Q: What does r2SCAN on HSE06 geometries give for a Zr–Ge defect pair (Zr_Si–Ge_Si) in alpha-quartz silicon dioxide (charge -1, spin 1/2, about C1 symmetry) (remark: a lower, rearranged state exists)?
A: The N↑ − N↓ summed over all Ge atoms is 0.53 electrons, the N↑ − N↓ summed over all O atoms is 0.45 electrons, the N↑ − N↓ summed over all Si atoms is 0.02 electrons and the N↑ − N↓ summed over all Zr atoms is 0.00 electrons.